{"formula": "NbHoRa2O6", "sg": "Fm-3m, No. 225", "xc": "DD-r2SCANH", "remark": "4f levels left out", "theoretical bandgap energy [eV]": 5.3}